Computed values

MACE-MPA-0 (machine-learned potential) predicts that a neutral Se-on-Sn antisite defect in SnHgSe (space group Cmme) (24-atom cell, from the pure elements) (remark: doubtful: it includes the strain energy of another functional's geometry) has a formation energy E$_{f}$ of 1.6 eV.